First-principles data

Crystal  Symmetry  Functional  Fermi-level density of states [per eV per atom]
tetragonal Ag3SnSr2Zn4  P-4m2, tetragonal  DFT-r2SCAN  0.51